DFT results

Calculations on F4 Na1 Sc1 (space group R-3m) with PBE yield a calculated direct band gap of 6.121 eV.
With HSE06@PBE, we obtain for Ge1 Hf1 Te4 (space group Cmc2₁) a calculated direct band gap of 0.589 eV.
With PBE, we obtain for Al1 Cu3 In2 O6 (space group C2/m) (+1.5% uniaxial strain along [001]) a calculated direct band gap of 1.139 eV.
With PBEsol, we obtain for Cl6 Cs1 Ge2 Rb1 (space group P4/mmm) a calculated direct band gap of 0.562 eV.
With vdW-DF-C09, we obtain for In1 S6 Sb3 (space group R3m) a calculated direct band gap of 0.310 eV.
With HSE06@PBE, we obtain for defect chalcopyrite CdGa2Te4 (space group I-4) a calculated direct band gap of 1.870 eV.
With HSE06, we obtain for B2NP (space group Pmm2) a calculated direct band gap of 1.878 eV.
Calculations on tetragonal lead(II) titanate (space group P4mm) (+1% biaxial strain in the (001) plane) with PBE yield a calculated direct band gap of 1.889 eV.
With PBE+D3, we obtain for Ba1 Ca1 Cl2 F2 (space group P4mm) a calculated direct band gap of 5.367 eV.
Calculations on Al2 Ga1 In1 N4 (space group P-42m) (+1% biaxial strain in the (001) plane, other dimensions held) with WC yield a calculated direct band gap of 1.778 eV.
With PBE, we obtain for red copper oxide (Cu₂O) (space group Pn-3m) (+3% uniaxial strain along [111], other dimensions held) a calculated direct band gap of 0.339 eV. When unstrained Cu2O (Pn-3m) is measured, the band gap is 2.0 eV (bulk).
With revTPSS, we obtain for Ba1 Ca7 S12 Zn4 (space group Pm) a calculated direct band gap of 2.360 eV.
With PBE, we obtain for Bi2 Na2 S3 Te1 (space group Cm) (+0.8% uniaxial strain along [100]) a calculated direct band gap of 1.273 eV.
With PBEsol, we obtain for Be1 Cd1 P4 Si2 (space group I-4) (at 8 GPa) a calculated direct band gap of 1.210 eV.
With PBEsol, we obtain for 1:2 ordered perovskite barium magnesium niobium oxide (-3.6% uniaxial strain along [0001], other dimensions held) a calculated direct band gap of 2.931 eV.
Calculations on Ga7 In1 P8 (space group P3m1) (+3% biaxial strain in the (0001) plane) with HSE06@PBE yield a calculated direct band gap of 1.330 eV.
With LDA, we obtain for Zn2SSe (space group P-4m2) a calculated direct band gap of 1.378 eV.
With HSE06@PBE, we obtain for Ag2 Nb1 O6 Ta1 (space group R3) (+3% biaxial strain in the (0001) plane) a calculated direct band gap of 3.706 eV.
With PBE+D3(BJ), we obtain for Cd1 Mg1 S3 Zn1 (space group P3m1) a calculated direct band gap of 1.689 eV.
With HSEsol, we obtain for Al1 In3 N4 (space group P3m1) a calculated direct band gap of 1.122 eV.
With GW (G0W0@PBEsol), we obtain for SnGeSe2 (space group Pmc21) (-0.75% biaxial strain in the (001) plane) a calculated direct band gap of 1.132 eV.
Calculations on Ge1 S1 Sn2 Te2 (space group P3m1) with HSE06@PBE (remark: doubtful: the step to a band edge, which was taken from another method's bands, may not hold here) yield a calculated direct band gap of 0.386 eV.
With PBE, we obtain for cubic cadmium(II) selenide (space group F-43m) (+3% uniaxial strain along [001], other dimensions held) a calculated direct band gap of 0.393 eV. Experiment gives unstrained CdSe (sphalerite, F-43m) a band gap of 1.7 eV (300 K, direct).
With r²SCAN, we obtain for Hf2 O6 Rb1 Sc1 (space group Amm2) (at 7.5 GPa) a calculated direct band gap of 4.219 eV.